{"formula": "SnGeBi4Te8", "case": "Zr substituting for Bi (site 2 of 2) in a sheet, 1 in 8", "xc": "r2SCAN meta-GGA", "lattice parameter a [angstrom]": 4.416, "lattice constant b [angstrom]": 7.589, "z_max − z_min of the atomic positions [angstrom]": 11.25, "average distance from the impurity site to the 6 nearest atoms [angstrom]": 2.960, "ΔA_atom/A_atom [%]": 0.283}